Simulation summary

Ca3PdZn8 in C2/m by optB88-vdW (remark: doubtful: it includes the strain energy of another functional's geometry) -> formation enthalpy -0.43 eV per atom